Calculated properties

[r2SCAN with HSE06 band edges] SrSnO3 (strontium stannate) (Imma), Sn-site vacancy (V_Sn), under the most favorable growth conditions for the defect (remark: The perfect crystal gains by a distortion that a defect or a carrier set off in another calculation, so it is probably unstable at 0 K, and these numbers are for the undistorted form): formation energy with Fermi level at valence band top (charge -3) = 11.62 eV, formation energy with Fermi level at valence band top (charge -4) = 13.47 eV
[r2SCAN + spin-orbit coupling] VKRb2F6 (C2/m): magnetic anisotropy constant = 0.0026 MJ/m³, magnetic anisotropy energy = 0.0029 meV per magnetic atom
[r2SCAN+rVV10] Ba8Rh2N (C2/m): field gradient Vzz (Rh) = 4.21 ×10²¹ V/m², field gradient's asymmetry (Rh) = 0.05, field gradient Vzz (N) = 1.88 ×10²¹ V/m², field gradient's asymmetry (N) = 0.90, quadrupole coupling size (N) = 0.930 MHz, highest NQR line (N) = 0.907 MHz
[r2SCAN+rVV10] PuCePBr2 (P3m1): absorption of a small sphere in water (400 to 700 nm) = 11 μm²/μm³, absorption of a small sphere in water (700 to 1350 nm) = 13 μm²/μm³
[DFT (r2SCAN)] ZnIrZr4 (I422): quadrupole coupling size (Ir) = 81.5 MHz, highest NQR line (Ir) = 40.7 MHz
[DFT (r2SCAN)] Sr3IrIn3Ge2 (P-62m): field gradient Vzz (Ir) = -10.5 ×10²¹ V/m², field gradient's asymmetry (Ir) = 0.00
[r2SCAN+rVV10] C20H28AuS6 (P-1): field gradient Vzz (Au) = 14.6 ×10²¹ V/m², field gradient's asymmetry (Au) = 0.60, quadrupole coupling size (Au) = 193 MHz, highest NQR line (Au) = 102 MHz
[DFT (r2SCAN)] NbY3O7 (C222_1): electron polaron mass = 3.8 m_e
[r2SCAN with HSE06 band edges] LiTaO3 (lithium tantalate) (Pnma), interstitial O (O_i), under the most favorable growth conditions for the defect (remark: further charges may be stable): formation energy with Fermi level in mid gap = 3.05 eV
[r2SCAN+rVV10 shifted to the HSE06 gap] C11H8N3NiS4 (P-1): refractive index at 589 nm = 1.29
[r2SCAN + spin-orbit coupling] SnSiP3 (Pnma), conduction electrons (remark: The undoped crystal's own electrons and holes change the coefficient by 10 μV/K or more up to 10²¹ per cm³ at 300 K, up to 10²¹ at 600 K and up to 10²¹ at 900 K, and the second set's often at heavier doping and lower temperature too. Those values hang on the overlap, and on giving electrons and holes the same relaxation time. r2SCAN can close a real gap. HSE06 gives these bands no gap): Seebeck coefficient at 900 K (doping 1e+18 per cm³) = -3 μV/K, Seebeck coefficient at 900 K (doping 1e+19 per cm³) = -3 μV/K
[DFT (r2SCAN)] ZnGeO3 (C2/c): hole polaron mass = 5.8 m_e
[r2SCAN+rVV10 with HSE06 band edges] InSb(110)/MoO3(100) junction (remark: this method missed its lab check): conduction offset (film less substrate) = -0.15 eV
[DFT (r2SCAN)] CuIr2Mg (C2/m): field gradient Vzz (Ir) = 5.87 ×10²¹ V/m², field gradient's asymmetry (Ir) = 0.88
[r2SCAN+rVV10] ZnAl2Se4(100) with a MgAl2O4(100) overlayer: work of separation = 0.98 J/m², interface dipole = -0.86 eV
[r2SCAN + spin-orbit coupling] KLiFe2P2 (P4mm): orbital moments (spins along c, Fe) = 0.046 μB, orbital moments (spins along [110], Fe) = 0.054 μB
[DFT (r2SCAN)] amorphous Zr51Si23B14Ni12 (remark: a learned potential made the glass; the density missed its lab check): mean coordination by solid-angle shells = 11.367, mean bond length by solid-angle shells = 2.877 Å
[DFT (r2SCAN)] Mg5La4 (I4/mmm): field gradient Vzz (La) = -1.84 ×10²¹ V/m², field gradient's asymmetry (La) = 0.73, quadrupole coupling size (La) = 9.18 MHz, highest NQR line (La) = 1.86 MHz
[r2SCAN + spin-orbit coupling] Ni3Cu3S8 (R-3m): magnetic anisotropy constant = 0.011 MJ/m³, magnetic anisotropy energy = 0.0052 meV per magnetic atom
[r2SCAN with HSE06's shift] non-crystalline Sb8Se92: calculated Tauc gap = 1.522 eV, refractive index at 1550 nm = 2.679
[GW (G₀W₀@r2SCAN)] Ga2Ag2Se3S (C2): calculated band gap = 1.91 eV
[r2SCAN + spin-orbit coupling] NiRhCu (P3m1): orbital moments (spins along c, Rh) = 0.017 μB, orbital moments (spins along c, Cu) = 0.002 μB, orbital moments (spins along a, Rh) = 0.040 μB, orbital moments (spins along a, Cu) = 0.002 μB
[DFT (r2SCAN)] VRh6Ir2 (C2/m): field gradient Vzz (Ir) = 3.90 ×10²¹ V/m², field gradient's asymmetry (Ir) = 0.37
[r2SCAN + spin-orbit coupling] Pt6FeMo (P4/mmm): magnetic anisotropy constant = 1.30 MJ/m³, magnetic anisotropy energy = 0.97 meV per magnetic atom